Computed values

Q: What does ωB97M-V//ωB97X-D3(BJ) give for gaseous Mn(CO)3 (name: tricarbonylmanganese)?
A: The Mn 3d character of the orbital vacated on vertical ionization is 73 %, the C 2p character of the orbital vacated on vertical ionization is 14 %, the O 2p character of the orbital vacated on vertical ionization is 12 % and the RMS radius of the orbital vacated by vertical ionization is 1.5 Å.

Task: estimate the ωB97M-V//ωB97X-D3(BJ) result for gaseous MnCp2 (name: bis(cyclopentadienyl)manganese) (remark: a ground state's spin is unsure).
Answer: Mn 3d character of the orbital vacated on vertical ionization 91 % and RMS radius of the orbital vacated by vertical ionization 1.1 Å

Q: What does ωB97M-V//ωB97X-D3(BJ) give for gaseous MnBr(CO)3 (name: bromotricarbonylmanganese)?
A: The Mn 3d character of the orbital vacated on vertical ionization is 79 %, the O 2p character of the orbital vacated on vertical ionization is 10 %, the C 2p character of the orbital vacated on vertical ionization is 6 % and the RMS radius of the orbital vacated by vertical ionization is 1.4 Å.

Task: estimate the ωB97M-V//ωB97X-D3(BJ) result for gaseous MnO3 (name: manganese trioxide).
Answer: Mn 3d character of the orbital vacated on vertical ionization 59 %, O 2p character of the orbital vacated on vertical ionization 29 %, Mn 4s character of the orbital vacated on vertical ionization 10 % and RMS radius of the orbital vacated by vertical ionization 1.2 Å

Task: estimate the ωB97M-V//ωB97X-D3(BJ) result for gaseous MnH(CO)2 (name: dicarbonylhydridomanganese) (remark: a ground state's spin is unsure).
Answer: Mn 3d character of the orbital vacated on vertical ionization 39 %, C 2p character of the orbital vacated on vertical ionization 31 %, O 2p character of the orbital vacated on vertical ionization 18 %, Mn 4s character of the orbital vacated on vertical ionization 5 % and RMS radius of the orbital vacated by vertical ionization 1.9 Å

Q: What does ωB97M-V//ωB97X-D3(BJ) give for gaseous Mn(EtCp)2 (name: bis(ethylcyclopentadienyl)manganese) (remark: a ground state's spin is unsure)?
A: The Mn 3d character of the orbital vacated on vertical ionization is 91 %, the Mn 4s character of the orbital vacated on vertical ionization is 4 % and the RMS radius of the orbital vacated by vertical ionization is 1.1 Å.